Formula & Space group & Method & Theoretical electronic band gap [eV] \\
\hline
CoTa4Si & I422, #97 & PBEsol+DMFT & 0.00 \\
ThCdK2Te2S2 & P2/m, #10 & RS-DDH & 2.08 \\